First-principles data

rev-vdW-DF2 gives a 2-atom Zn cluster on bare β-Si3N4(0001) (lowest form found, unreacted with the surface) (remark: the same calculation in r2SCAN+rVV10 missed its lab check; the intact adatom is only metastable; the surface is metastable, as it has a lower form; the flat form isn't level) a −E_form per atom of the adsorbed cluster, relative to isolated adatoms (positive = stable) of -0.20 eV and a dissociation energy for loss of one atom as an isolated adatom of -0.41 eV.

HSE06 predicts that the H interstitial at Si3N4/polar Al0.25Ga0.75N interfaces (in Si3N4 (amorphous), d = 0.1 Å from interface 2 with Al0.25Ga0.75N(000-1), N face, bonded to 1 N and to 1 Si in charge states +1 and -1, respectively) (remark: one site in one model; includes a wider rearrangement of the stack; its depth differs with its charge; this method missed its lab check) has a +1/-1 trap level above the Al0.25Ga0.75N valence band edge of 3.49 eV, a CTL (+1/-1) depth below the Al0.25Ga0.75N CBM of 0.23 eV, an Et − Ev (+1/-1), a-Si3N4 of 3.00 eV and a thermodynamic transition level (+1/-1), energy below the conduction band minimum of amorphous Si3N4 of 1.45 eV.

RPBE on r²SCAN+rVV10 geometries predicts that (001)-oriented polar orthorhombic Hf0.5Zr0.5O2 (space group Pca2_1) between short-circuited nitrogen-terminated TiN(111) electrodes (8 cation planes thick, ordered alloy, rock-salt TiN strained to fit the film, abrupt single-domain model, polarization counted from cubic fluorite, with 1 O removed for each outermost cation at its top interface, polarized toward the top interface) (remark: not checked against measurements; an electrode reconstructed) has an Ez in the film (+z along the out-of-plane polarization) of -4.2 MV/cm.

r²SCAN+rVV10 gives an N atom (in C8H24N4Ta; bonded to 2 C and Ta; one of 4 alike) of the adsorbed product of the step O-H* + Ta(NMe2)5 → O-Ta(NMe2)4* + HNMe2 on hydroxylated (001) surface of anatase TiO2 with 4.7 terminal OH groups per nm² (surface coverage 0.78 nm⁻²) (remark: the real surface's full reconstruction is left out; the product may have lower forms) a N–C bond length of 1.45 angstrom, a N–Ta bond length of 1.95 angstrom and a height above the topmost non-hydrogen atom of the adsorbate-free surface of 2.5 angstrom.